Within SevenNet-0 (machine-learned potential), tetragonal BaGa₂HfO₆ (I4̄2m) is found to have a lowest optical phonon frequency at Γ (imaginary shown as negative) of -224.6 cm-1. Li2AgAl (Fm-3m) was studied in PET-OMat-S (machine-learned potential), where its lowest optical phonon frequency at Γ (imaginary shown as negative) equals 123.5 cm-1. Within PET-OMat-S (machine-learned potential), orthorhombic Hf₂WTiO₈ (Cmm2) is found to have a lowest optical phonon frequency at Γ (imaginary shown as negative) of -342.9 cm-1. Within PBEsol, orthorhombic GeSiO₄ (P2₁2₁2) is found to have a lowest optical phonon frequency at Γ (imaginary shown as negative) of 234.0 cm-1, an orientationally averaged electronic relative permittivity ε_r,∞ of 3.969 and a direction-averaged n(0) of 1.992. A two-dimensional crystal of SnGeTe₂ (+2% biaxial strain in its plane) was studied in PET-MAD-S 1.6 (machine-learned potential) (remark: doubtful: it relaxed to a cell whose proportions differ from the given one's by over 8%), where its lowest optical phonon frequency at Γ (imaginary shown as negative) equals 50.88 cm-1. rhombohedral NbTaC₂ (R3̄m) was studied in PBEsol, where its lowest optical phonon frequency at Γ (imaginary shown as negative) equals 106.8 cm-1. Within PET-OMat-S (machine-learned potential), ScVHg (I4mm) (remark: not the ground state) is found to have a lowest optical phonon frequency at Γ (imaginary shown as negative) of 108.0 cm-1. Within PET-OMat-S (machine-learned potential), a sheet of W2SeTe3 (+3% uniaxial strain in its plane, at right angles to a shortest lattice vector) is found to have a lowest optical phonon frequency at Γ (imaginary shown as negative) of 69.53 cm-1.